Crystal	System	Theory	Remark	Result
thermal ALD of TiSi2 on Si-terminated C49-TiSi2(021) (axes a < c < b) from Ti(N(CH3)2)2Cl2, then SiH3CH3	doses: 10 Pa for 2 s then 100 Pa for 10 s, with 5 s purges	a mean-field microkinetic model on r2SCAN+rVV10//rev-vdW-DF2 (worse than guessing on published processes)	this model missed its lab check; growth from the precursor alone may be false; the model has no sink for the precursor's carbon, so any that stays limits growth; saturation is unsure, as dense layers rebuild the surface; no growth of TiSi2, with solid C favoured; that may be false, as this functional puts deposition too far uphill	net number of Si atoms deposited per unit area per cycle at 300 °C 0.013 atoms/nm²; net number of Ti atoms deposited per unit area per cycle at 300 °C 0.00 atoms/nm²
thermal ALD of Ti5Si3 on Si/Ti-terminated Ti5Si3(0001) from Ti(N(CH3)2)2Cl2, then SiH2Cl2	doses: 10 Pa for 2 s then 100 Pa for 10 s, with 5 s purges	a mean-field microkinetic model on RPBE//rev-vdW-DF2 (worse than guessing on published processes)	this model missed its lab check; growth from the precursor alone may be false; the model has no sink for the precursor's carbon, so any that stays limits growth; some by-products' volatility is assumed; etching, with solid TiCl3 favoured; that may be false, as this functional puts deposition too far uphill; not yet steady	net number of Si atoms deposited per unit area per cycle at 100 °C -0.13 atoms/nm²; net number of Ti atoms deposited per unit area per cycle at 100 °C -0.21 atoms/nm²